Within PBE, trigonal Pd3Co7 [No. 156] ([1-100] axis strained uniaxially by +1%) is found to have a D(E) averaged from about 0.2 eV below to about 0.2 eV above EF of 0.946 states/eV per atom, a spin polarization near the Fermi level of -67.88 %, a highest spin moment of any atom of 1.903 μB, a total energy per atom referenced to zero strain of 0.788 meV/atom and a uniaxial stress σ (positive in tension) of 2.172 GPa.